First-principles data

amorphous In-Ga-Zn-O (In:Ga:Zn = 5:1:3), Zn atom (bonded to 4 O; 2.81 Å from the defect) at interstitial H (charge -1; as H on metal; nearest metals Zn at 1.7 Å, Ga at 1.7 Å, Zn at 2.8 Å, Zn at 2.9 Å and Ga at 3.1 Å)
functional: r²SCAN
remark: such values missed their lab check; a learned potential made the glass; usually not the lowest form at this charge; includes a lasting rearrangement of the glass
electric quadrupole interaction constant C_Q(⁶⁷Zn): -28.7 MHz
quadrupolar asymmetry parameter ηQ: 0.19

Co(CH3)Cl* → CoCl* + CH3* on Co(0001)
functional: rev-vdW-DF2
breaking Co-C bond distance at the TS: 2.66 angstrom
rigid-slab imaginary frequency at the first-order saddle point, given as a positive number: 205 cm-1
net Bader charge of the adsorbate at the transition state: -0.52 e
ΔZPE‡ (forward): -0.04 eV

α-cristobalite SiO2(101) with 4.9 single Si-OH groups per nm², reaction O-H* + SiMe3(NC4H8) → O-SiMe2(NC4H8)* + CH4 (first ligand exchange), 1.63 nm² cell
functional: ωB97M-V//r2SCAN+rVV10
remark: not checked against measurements
binding energy before reaction (negative if bound): -1.01 eV
energy change on going from the separated reactants to the separated products: -1.88 eV
ΔE_rxn from the separated reactants to the separated products, at the most favourable site found: -2.09 eV
reaction energy to the adsorbed product state, referenced to the separated reactants, before desorption: -2.06 eV
desorption energy E_des (gaseous product): 0.18 eV

wurtzite AlN with Lu on 41.7% of the cation sites, stress-free, one quasi-random Al28Lu20N48 cell, single domain
functional: r²SCAN
remark: the same calculation in r2SCAN+rVV10 missed its lab check
piezoelectric charge coefficient (d33): 22.6 pm/V
piezoelectric charge coefficient (d31): -9.1 pm/V
piezoelectric charge coefficient (d15): -3.2 pm/V
d33,f (clamped film, along c): 11.08 pm/V

gas-phase dissociative electron attachment e⁻ + GaMe2I → GaMeI + CH3⁻
functional: PBE0-D3(BJ)//ωB97X-D3(BJ)
remark: not checked against measurements
Eth (thermochemical, 0 K): 3.10 eV

amorphous InGaO_x (In/Ga = 1/5), H atom (neighbours Ga at 1.68 Å (which has 4 O), Ga at 1.71 Å (3 O); nearest O at 2.50 and 2.69 Å) at an O vacancy holding one H (charge -1; as H on metal; the missing O was bonded to 3 Ga; nearest metals Ga at 1.8 Å, Ga at 1.9 Å, Ga at 2.2 Å, Ga at 3.3 Å and Ga at 3.9 Å)
functional: HSE06 on r2SCAN geometries
remark: such values missed their lab check, which had only other elements; a learned potential made the glass; metals trap two of the electrons, and in HSE06 such forms are almost never as stable as charge +1
quadrupolar coupling C_Q(²H): 0.078 MHz
quadrupolar asymmetry parameter ηQ: 0.35

the Al vacancy on Al-terminated D023 Al3Zr(101), ideal cut, lowest-energy termination
functional: RPBE
remark: the same calculation in r2SCAN missed its lab check on pure metals' adatoms
migration barrier along [010]: 0.56 eV
effective diffusion barrier along [010], formation energy plus migration barrier, stoichiometric crystal at 300 °C: 0.90 eV

the gas-phase dissociative electron attachment e⁻ + SiMe(NMe2)3 → Si(NMe2)3⁻ + CH3
functional: PBE0-D3(BJ)//ωB97X-D3(BJ)
remark: not checked against measurements
Eth (thermochemical, 0 K): 2.88 eV

Sn at the Σ3 (111)[1-10] symmetric tilt grain boundary in bcc Mo, substituting for Mo, 1.45 solute atoms per nm²
functional: r2SCAN + Landauer transport
remark: this method missed its lab check on pure metals' clean boundaries; may not be converged
solute-induced increase in specific grain boundary resistance: 0.076 fΩ m²
area-specific resistance: 0.863 fΩ m²
mean electron reflection probability: 51.1 %
ballistic Landauer conductance per unit area: 0.5916 ×10¹⁵ S/m²

polar orthorhombic (Pca21) ZrO2 with Ca on 3.12% of the cation sites and Mo on 3.12% of the cation sites, stress-free, one quasi-random Zr30CaMoO64 cell, single domain, axis 1 the long one and 3 along the polarization as counted from fluorite
functional: PBEsol
remark: not checked against measurements
piezoelectric charge coefficient (d33): -2.6 pm/V
piezoelectric charge coefficient (d31): -4.7 pm/V
piezoelectric charge coefficient (d32): -3.1 pm/V
piezoelectric charge coefficient (d15): -3.9 pm/V
piezoelectric charge coefficient (d24): 10.6 pm/V
d33,f (clamped film, along c): -4.95 pm/V

silver grain-boundary diffusion along the CSL Σ5 (310)[001] symmetric tilt boundary in face-centred cubic gold
functional: r²SCAN
remark: this method missed its lab check
excess energy of Ag on a substitutional site over the most favorable Ag configuration there: 0.00 eV
energy of the Ag_Au–V_Au pair relative to the most stable Ag state there: 0.13 eV
energy of interstitial or interstitialcy Ag above the most favourable Ag configuration there: 0.71 eV

2H-MoS2, F_S-H_i pair, 2H polytype, at the measured lattice, charge 0, Cs symmetry, local vibrational mode: the highest of 3, mainly a stretch of Mo-H
functional: PBEsol
harm. freq.: 1993 cm-1

surface-fluorinated β-Ga2O3(010), 11.6 F nm⁻², reaction Ga* + 3 F* + 3 SiI4(g) → Ga vacancy + GaI3(g) + 3 SiFI3(g) at a top Ga atom (originally bonded to 3 F and 2 O), 1.37 nm² cell
functional: RPBE//r2SCAN+rVV10
remark: r2SCAN+rVV10 missed its lab check on which materials etch; the surface is metastable, as it has a lower form
total reaction energy per atom removed: -0.92 eV

H2S adsorbed on bare Cu(111), coverage 1.14 per nm², intact
functional: vdW-DF2
shortest S(adsorbate)-Cu(surface) bond length: 2.75 angstrom

amorphous In-Ga-Zn-O (In:Ga:Zn = 1:3:6), O atom (bonded to 1 Ga and 3 Zn; 3.81 Å from the defect) at an O vacancy (charge +2; the missing O was bonded to 1 Ga and 3 Zn; nearest metals Zn at 2.1 Å, Ga at 2.3 Å, Zn at 2.5 Å, Zn at 2.6 Å and Zn at 3.1 Å)
functional: HSE06 on r2SCAN geometries
remark: such values missed their lab check; a learned potential made the glass; includes a lasting rearrangement of the glass
C_Q (e²qQ/h) of ¹⁷O: 2.71 MHz

amorphous In-Ga-Zn-O (In:Ga:Zn = 1:1:2), O atom (neighbours Ga at 1.83 Å (which has 4 O), Zn at 1.94 Å (4 O), Zn at 1.94 Å (5 O)), defect-free, quenched sample 4, 1 eV broadening, energy scale calibrated to ZnO's measured peak
functional: r2SCAN with a full core hole
remark: not checked against measurements; a learned potential made the glass
peak absorption cross section at the oxygen K edge (1st peak out of 3): 1.01 Mb
σ_abs at O K-edge peak 2 of 3: 1.02 Mb
oxygen K-edge X-ray absorption cross section at peak 3 of 3: 0.81 Mb